Computed values

When beta-MoGe2 (I4/mmm) (r2SCAN structure) is calculated with r2SCAN + Boltzmann transport with a constant mean free path (remark: not checked against measurements), the Δρ_⊥/ρ_0 (orbital, averaged over three axes, Bλ = 100 T·nm) is 0.90 %, the Δρ_⊥/ρ_0 (orbital, averaged over three axes, Bλ = 1000 T·nm) is 39 %, the longitudinal Lorentz-force magnetoresistance Δρ/ρ_0 (three-axis mean, B × mean free path = 100 T nm) is 0.10 % and the longitudinal Lorentz-force magnetoresistance Δρ/ρ_0 (three-axis mean, B × mean free path = 1000 T nm) is 1.1 %.
When a free-standing (111) film of 8 cation layers cut from polar orthorhombic (Pca21) HfO2 (polar axis c, with 4 H2O taken up on each face per 45 Å² cell) is calculated with r2SCAN+rVV10 (remark: not checked against measurements), the relaxation of the metal-layer spacing d_1,2 compared with the bulk crystal (first layer on the positive side of the polarization) is 0.9 %, the relaxation of the metal-layer spacing d_2,3 compared with the bulk crystal (first layer on the positive side of the polarization) is 0.8 %, the relaxation of the metal-layer spacing d_3,4 compared with the bulk crystal (first layer on the positive side of the polarization) is 0.7 %, the relaxation of the metal-layer spacing d_4,5 compared with the bulk crystal (first layer on the positive side of the polarization) is 0.7 %, the relaxation of the metal-layer spacing d_5,6 compared with the bulk crystal (first layer on the positive side of the polarization) is 0.8 % and the relaxation of the metal-layer spacing d_6,7 compared with the bulk crystal (first layer on the positive side of the polarization) is 0.7 %.
We ran r2SCAN+rVV10 on AlCl3 on OH/H-terminated AlN(10-10), one OH per top Al and one H per top N (molecularly adsorbed at 1.08 per nm²) (remark: not checked against measurements; counts from the monomer, though the vapour can be largely dimers; the surface is metastable, as it has a lower form; a bond of the surface opens) and found that its ΔE_ads (negative means binding) is -2.29 eV.
We ran r2SCAN+rVV10 on polar orthorhombic (space group No. 29) Hf0.5Zr0.5O2 co-substituted with Gd (6.25% of cation sites) and Ce (3.12% of cation sites) plus compensating O-site vacancies (1.56% of O sites) (unstressed, a single quasi-random Zr15Hf14Gd2CeO63 supercell, uniform P reversal in which polar and spacer layers trade places) (remark: this method missed its lab check; real films switch at far lower fields) and found that its intrinsic coercive field from the maximum slope of the switching path, forward is 10.1 MV/cm and its intrinsic coercive field from max. dE/dP along the path, backward switching is 6.8 MV/cm.
We ran RPBE//rev-vdW-DF2 on Mo(NH2)Cl5* rearrangement to Mo(HCl)(NH)Cl4* over Mo/N-terminated β-Mo2N(001) (remark: only an estimate, as no saddle converged; further bonds break past the saddle) and found that its barrier height from the adsorbed reactant to the transition state is 1.83 eV.
We ran scalar-relativistic CCSD(T) on the He + Os system (two neutral atoms in free space) (lowest electronic state found, relative to the separated-atom limit) (remark: not checked against measurements) and found that its interaction energy at a separation of 0.35 Å is 686.6 eV, its interaction energy at a separation of 0.4 Å is 484.5 eV, its interaction energy at a separation of 0.45 Å is 348.1 eV and its interaction energy at a separation of 0.5 Å is 253.9 eV.
When an O–O defect pair (O_i–O_i) in m-ZrO2 (charge +1, spin 1/2, about C1 symmetry, nucleus: O with 3 Zr at 2.06 to 2.14 Å and 1 O at 2.28 Å, 2.28 Å from the atom with the most spin) is calculated with PBEsol on HSE06 geometries, the isotropic part of the ¹⁷O hyperfine tensor is -17.4 MHz, the axial component of the ¹⁷O hyperfine tensor, (A∥ − A_iso)/2 is -19.4 MHz, the ¹⁷O nuclear quadrupole coupling e²Qq/h is 1.14 MHz and the spin-up minus spin-down electron count in the atom's Voronoi cell is 0.121 electrons.
When tetragonal (P42/nmc) Hf0.5Zr0.5O2 with Ti on 6.25% of the cation sites (clamped to the polar phase's (111) plane at -3% biaxial strain, in its own lowest orientation, one quasi-random Hf15Zr15Ti2O64 cell) is calculated with DFT-LDA (remark: the same calculation in r2SCAN+rVV10 missed its lab check; the tetragonal cell is distorted, and is tetragonal only on average; linear only in small fields), the mean strain-clamped static permittivity, electronic plus ionic is 23.5, the static permittivity normal to the film at fixed strain, with its fourfold axis at about 55° to the film's normal is 21.5, the minimum principal static dielectric constant (clamped, constant strain) is 17.3, the intermediate principal static dielectric constant at constant strain is 24.8 and the ε_max^S (static, largest principal value) is 28.4.
When a C atom (in C2H6Si; bonded to 3 H and Si, and to Mo of the surface) of the adsorbed product of the step SiMe3* → SiMe2* + Me* (earlier: SiMe3(NMe2) dissociates at its bond to NMe2) on clean Mo(110) (adsorbate coverage of 0.89 per nm²) is calculated with r2SCAN ΔSCF on r2SCAN+rVV10 geometries (remark: not checked against measurements; the product may have lower forms), the shift in carbon 1s binding energy, after adding the work function of the surface without adsorbate, from that of C bonded to 3 H and one Si in N,N-dimethyltrimethylsilylamine vapour is -1.09 eV, the initial-state contribution to ΔE_B(C 1s), referred to the vacuum level by adding the adsorbate-free slab's work function, relative to the C site with one Si and 3 H neighbors in (CH3)3SiN(CH3)2(g) is 1.78 eV and the final-state contribution to the C 1s core-level shift relative to C bonded to 3 H and Si in gas-phase SiMe3(NMe2) (work function of the adsorbate-free surface added) is -2.87 eV.
We ran DFT (PBEsol) on La_Hf in an amorphous-HfO2 stack between TiN(001) electrodes carrying 5.2×10¹⁴ additional O per cm² (at interface 1, 2.9 Å away from the last atomic plane of the electrode, bonded to 1×N and 7×O, 8.6×10¹³ cm⁻²) (remark: one site in one model; includes a wider rearrangement of the stack; only its sign was checked against measurements) and found that its electron injection barrier shift (positive = EWF increase) is -0.15 eV.
We ran r2SCAN with half a core hole on an O atom (of a hydroxyl; neighbours In at 2.10 Å (which has 4 O), In at 2.26 Å (6 O); H at 0.979 Å; 0.98 Å from the defect) at interstitial H (charge +1; as a hydroxyl; nearest metals Zn at 2.5 Å, Zn at 2.6 Å, In at 2.6 Å, In at 2.6 Å and In at 2.8 Å) in amorphous oxide with a metal composition of In:Ga:Zn = 5:1:6 (smeared by 1 eV, energy axis anchored to the peak position measured for ZnO) (remark: not checked against measurements; a learned potential made the glass) and found that its O K-edge absorption cross section at the 1st of 3 peaks is 0.54 Mb, its O K-edge XANES peak height (absolute cross section, 2nd of 3 peaks) is 1.48 Mb and its oxygen K-edge X-ray absorption cross section at peak 3 of 3 is 0.59 Mb.
We ran PBEsol ΔSCF on r2SCAN+rVV10 geometries on a surface Ru atom (bonded to 6 Al and 4 Ru, and to Cl of the adsorbate; level with the adsorbate-free surface's top heavy atom) beside intact adsorbed WOCl4 on bare RuAl (110) substrate (adsorbate coverage of 1.00 per nm²) (remark: its lab check passed, but had no case like this; at best metastable, as a reacted form is lower) and found that its Ru 3d5/2 BE shift from the substrate signal is -0.09 eV.
We ran RPBE on the Al adatom on Al-terminated CsCl-type NiAl(210) (ideal cut, lowest-energy termination) (remark: not checked against measurements) and found that its effective formation energy for the stoichiometric composition of the bulk at 300 °C, relative to that bulk is 0.77 eV.
We ran RPBE on Nb on Os(0001) in pseudomorphic registry (remark: the same calculation in r2SCAN+rVV10 missed its lab check on wetting) and found that its ΔE_f (ML 1) per atom vs. unstrained bulk metal, negative for wetting is -0.04 eV, its ΔE per atom for adding monolayer 2 from unstrained bulk metal is 0.23 eV, its ΔE per atom for adding monolayer 3 from unstrained bulk metal is 0.33 eV, its Δγ = (E_ML/sub − E_sub − N E_bulk)/A is -0.10 J/m², its per-atom atomization energy of the first adsorbed monolayer, to free atoms and the bare substrate is 6.43 eV and its energy of the substrate-capped first monolayer relative to the uncapped overlayer, per film atom is 0.12 eV.
We ran dielectric-dependent r2SCAN hybrid on r2SCAN geometries on interstitial Mg at the 30° Shockley partial in Si (Fd-3m) (Burgers vector 1/6⟨112⟩, line along ⟨110⟩, glide plane (111), core structure: glide set, with its core atoms paired along the line, one defect per 15.4 Å of line) (remark: the same calculation in r2SCAN missed its lab check) and found that its dislocation binding energy with the Fermi level at the middle of the band gap, positive if attractive, defect charge +2 in the bulk and +1 at the dislocation core is 1.03 eV.
When N migration by the interstitial mechanism in TaC (Fm-3m) (under 1 bar each of NH3 and H2, as if the solution stayed dilute and no compound formed) is calculated with PBEsol + harmonic transition-state theory on rescaled r2SCAN geometries and vibrations (remark: not checked against measurements), the log10 P (permeability in atoms/m/s, T = 100 °C) is -54.2, the log10 P (permeability in atoms/m/s, T = 400 °C) is -19.4 and the log10 P (permeability in atoms/m/s, T = 800 °C) is -3.1.
When LiMo6S8 (R-3) (r2SCAN structure) is calculated with HSE06 + Boltzmann transport with a constant relaxation time (remark: the same calculation in r2SCAN missed its lab check on Hall coefficients for a constant mean free path), the low-field ordinary Hall constant at 295 K for a field applied along the a direction (positive if hole-like) is 3.30 ×10⁻¹⁰ m³/C, the weak-field ordinary Hall constant at 295 K for a c-axis field (positive if hole-like) is 4.11 ×10⁻¹⁰ m³/C and the ordinary R_H at 295 K (low-field limit, directional average, negative if electron-like) is 3.57 ×10⁻¹⁰ m³/C.
When layered hexagonal (held flat) Ga0.75Sc0.25N with La on 16.7% of the cation sites (stress-free, one quasi-random Ga28Sc12La8N48 cell) is calculated with r2SCAN meta-GGA (remark: not checked against measurements), the a-axis lattice constant is 3.560 angstrom and the c-axis lattice constant is 4.862 angstrom.
We ran scalar-relativistic r2SCAN on the Co + Ge system (two neutral atoms in free space) (lowest electronic state found, interaction energy divided by the bare nuclear Coulomb repulsion) (remark: not checked against measurements) and found that its screening function Φ(R = 0.25 Å) is 0.181, its screening function Φ(R = 0.3 Å) is 0.142, its screening function Φ(R = 0.35 Å) is 0.113, its screening function Φ(R = 0.4 Å) is 0.0867, its screening function Φ(R = 0.45 Å) is 0.0675 and its screening function Φ(R = 0.5 Å) is 0.0536.
We ran LAK ΔSCF on r2SCAN geometries on a Zn atom (with a share of the trapped electrons; neighbours O at 2.03, 2.03 and 2.04 Å; nearest metal Zn at 2.67 Å; 1.66 Å from the defect) at an O vacancy holding one H (charge -1; as H on metal; the missing O was bonded to 1 Ga and 2 Zn; nearest metals Zn at 1.6 Å, Zn at 1.7 Å, Zn at 2.1 Å, Zn at 2.2 Å and Zn at 3.3 Å) in amorphous oxide with a metal composition of In:Ga:Zn = 1:1:4 (remark: not checked against measurements; a learned potential made the glass; it may ionize in a larger cell; metals trap two of the electrons, and in HSE06 such forms are almost never as stable as charge +1; includes a lasting rearrangement of the glass; without the cell's charged background, about 0.2 eV higher per unit of positive charge) and found that its Zn 2p binding energy relative to the average for zinc in the defect-free film is -0.03 eV.
When one Kr atom in amorphous SiO2 of low density (at one cell's bottleneck, in a ring of 8 Si and 8 O atoms, centred 2.36 Å from the nearest atom of the undisturbed glass, closest contact Kr to O 2.78 Å) is calculated with r2SCAN+rVV10 (remark: not checked against measurements; the glass is a bond-switching model), the activation energy for permeation, from the gas phase to the top of the easiest path through the glass is 1.00 eV, the migration barrier from the lowest-energy site to the highest saddle point on the most favorable path through the glass is 1.25 eV and the ZPE-corrected minus uncorrected permeation barrier is 0.02 eV.
We ran HSE06 on r2SCAN geometries on an O atom (bonded to 2 In and 1 Zn; 3.64 Å from the defect) at an O vacancy holding one H (charge +1; as H on metal; the missing O was bonded to 2 Ga and 1 Zn; nearest metals Ga at 1.8 Å, Ga at 2.0 Å, Zn at 2.7 Å, Zn at 2.9 Å and Zn at 3.2 Å) in amorphous InGaZnO4 (cooled at 3 K/ps) (remark: such values missed their lab check; a learned potential made the glass) and found that its ¹⁷O quadrupolar coupling constant C_Q is 4.93 MHz.
We ran r2SCAN meta-GGA on polar orthorhombic (space group No. 29) ZrO2 co-substituted with Ga (3.12% of cation sites) and Sc (3.12% of cation sites) plus compensating O-site vacancies (1.56% of O sites) (zero pressure, one Zr30GaScO63 SQS) (remark: not checked against measurements) and found that its a-axis lattice constant is 5.274 angstrom, its unit-cell edge b is 5.066 angstrom and its c-axis lattice constant is 5.098 angstrom.
We ran r2SCAN+rVV10 on the W(110) surface carrying 7.1 adsorbed oxygen atoms per nm², with no termination before adsorption (cell area 0.85 nm²) (remark: from a provisional projection) and found that its average ICOHP of the O-W bonds for added O coordinated to 3 W is -4.17 eV and its ⟨ICOBI⟩(O–W), added O, CN_W = 3 is 0.51.
We ran r2SCAN + transition-state theory with r2SCAN vibrations on the Ni adatom on NiSi(101) (MnP-type, Si-terminated) (surface atoms displaced to the lowest-energy structure found in the as-cut cell) (remark: this method missed its lab check on pure metals' adatoms; may depend on the cell's size; this form of the face wouldn't be stable in equilibrium) and found that its log10 of the single-defect diffusivity transverse to [010] in cm² s⁻¹ at 300 °C is -12.6, its log₁₀ δD (surface mass transport, cm³/s, 100 °C, across [010], stoichiometric) is -29.9, its log₁₀ δD (surface mass transport, cm³/s, 300 °C, across [010], stoichiometric) is -23.0 and its log₁₀ δD (surface mass transport, cm³/s, 400 °C, across [010], stoichiometric) is -21.1.
We ran harmonic transition-state theory on rev-vdW-DF2 on SiH3CH3(ads) → SiH2CH3(ads) + H(ads) on Si-terminated TaSi2(10-12) (remark: this method missed its lab check on barriers; a reactant or product has no intact minimum) and found that its log10 of the site-normalized backward rate constant in s⁻¹ at unit coverages, 300 °C is 7.6.
We ran r2SCAN+rVV10 on a free-standing (100) film of 6 cation layers cut from monoclinic (P21/c) Hf0.5Zr0.5O2 (Hf and Zr in alternate planes, with 1 HCl taken up on each face per 27 Å² cell) (remark: not checked against measurements; sensitive to the arrangement of H) and found that its cation interlayer relaxation Δd_1,2 vs. bulk (counted from the higher-E_vac surface) is 0.2 %, its cation interlayer relaxation Δd_2,3 vs. bulk (counted from the higher-E_vac surface) is 0.1 %, its cation interlayer relaxation Δd_3,4 vs. bulk (counted from the higher-E_vac surface) is -0.1 %, its cation interlayer relaxation Δd_4,5 vs. bulk (counted from the higher-E_vac surface) is 0.1 % and its cation interlayer relaxation Δd_5,6 vs. bulk (counted from the higher-E_vac surface) is 0.1 %.
When the removal of one surface atom as LaF3(g) on restructured hexagonal La2O3(0001) surface, hydroxylated with OH groups, onto which 3.3 HF per nm² have been adsorbed (cell area 1.20 nm²) is calculated with HSE06//r2SCAN+rVV10 (remark: not checked against measurements; a rebuilt layer, which a real surface needn't reach; an upper bound), the E_removal (easiest site found, any ligands from the surface) is 5.15 eV.
We ran r2SCAN meta-GGA on polar orthorhombic (space group No. 29) HfO2 co-substituted with Al (6.25% of cation sites) and Si (3.12% of cation sites) plus compensating O-site vacancies (1.56% of O sites) (zero pressure, one Hf29Al2SiO63 SQS) and found that its mean strain-clamped static permittivity, electronic plus ionic is 26.4, its ε_a at fixed strain (static, long axis) is 19.0, its static dielectric constant along b at fixed strain is 26.6 and its polar-axis (c) static dielectric constant, strain-clamped is 33.5.
We ran r2SCAN+rVV10 on the reaction O-H* + Ru(PhEt)(Et-chd) → O-Ru(PhEt)(Et-chd·H)* (Ru(PhEt)(Et-chd) = (1-ethyl-1,4-cyclohexadiene)(ethylbenzene)ruthenium) on a-Ta2O5 with a surface OH coverage of 4.7 per nm² (supercell area of 1.27 nm²) (remark: this method missed its lab check on barriers; a lower path may exist; a structure isn't fully relaxed; one patch of a glass that a learned potential made; the slab has a lower form) and found that its surface reaction barrier starting from the adsorbed state is 0.57 eV and its transition-state energy relative to the separated reactants is -0.90 eV.
We ran HSE06 ΔSCF on r2SCAN+rVV10 geometries on a Cl atom (in Cl2MoO2; bonded to Mo) of reacted MoO2Cl2 (split into ClMoO2 (on Ga and N) and Cl (on Ga)) on bare GaN (10-10) substrate (adsorbate coverage of 1.01 per nm²) (remark: its lab check passed, but had no case like this; other products may be lower; less sure, as electrons probably drifted into a level that the hole pulls down) and found that its Cl 2p3/2 binding energy (referenced to the vacuum level of the adsorbate-free surface, calibrated to one measured line) is 204.19 eV.
We ran r2SCAN+rVV10 on EtNH2 adsorbed on bare Ge(100), with buckled dimers (p(2×2)) (molecularly adsorbed at 0.78 per nm²) and found that its q_ads (Bader, net) is 0.14 e and its adsorption-induced change in vacuum level, ΔE_vac is -0.85 eV.